First-principles data

Within PBE0-D3(BJ), the gas-phase reaction NbF5 → NbF4 + F is found to have a Nb-F distance to the leaving ligand in the reactant of 1.863 Å, a total Wiberg-Mayer bond order to the leaving ligand of 0.81, a relaxed force constant of the bond that breaks of 434 N/m, a Bader charge on the leaving ligand in the reactant of -0.64 e and an electronic dissociation energy to unrelaxed fragments of 594 kJ/mol.